Calculated properties

| Compound | System | Method | Remark | Result |
|---|---|---|---|---|
| β-Si<sub>3</sub>N<sub>4</sub>(0001) with surface densities of 6.0 nm⁻² for NH<sub>2</sub> and 6.0 nm⁻² for NH | band of the symmetric N-C stretch of CH3 bonded to N (mixed with the rock of CH3 bonded to N; 2 modes per cell) at the reacting site after the step N-H* + HfCp(NMe2)3 → N-Hf(C5H5)(NMe2)2* + HNMe2, cell covering 1.5 square nanometres | r2SCAN+rVV10 | such values missed their lab check in r2SCAN+rVV10; the product may have lower forms | intensity-weighted harmonic frequency ΣI_iω_i/ΣI_i 968 cm⁻¹; harmonic freq. (deuterated, H → D) 836 cm⁻¹ |
| alpha-BeO | B<sub>Be</sub>-V<sub>Be</sub> complex, charge +1, C1 symmetry, local vibrational mode: the only one, mainly a stretch of O-B | PBEsol at r2SCAN's lattice | its lab check passed, but had no case like this; may lie within the host's longitudinal optical band | harmonic frequency ω 1097 cm⁻¹ |
| otherwise hydrogen-terminated Ge(110) surface | band of the S-H stretch of SH bonded to Ge (one mode per cell) at the reacting site after the step H2S(g) → SH* + H* (at two bonded surface atoms (bare Ge and bare Ge)), cell covering 1.4 square nanometres | GGA-PBEsol | the product may have lower forms | harmonic frequency ω 2488 cm⁻¹ |
| α-cristobalite SiO<sub>2</sub>(101) with a single-silanol density of 4.9 nm⁻² | band of the O-H stretch of OH bonded to Si (2 modes per cell) at the reacting site before the step O-H* + RuCp2 → O-Ru(C5H5)* + CpH, cell covering 1.6 square nanometres | GGA-PBEsol | such values missed their lab check in r2SCAN+rVV10 | intensity-weighted harmonic frequency ΣI_iω_i/ΣI_i 3588 cm⁻¹ |